Computed values

* NiSi (Pnma), interstitial H paired with As substituting for Si, MnP-type, 96 sites, 5.14 Å separation, no host atom shared as a neighbour, H surrounded by 3 Ni and 2 Si: r2SCAN shortest H-Ni distance 1.66 Å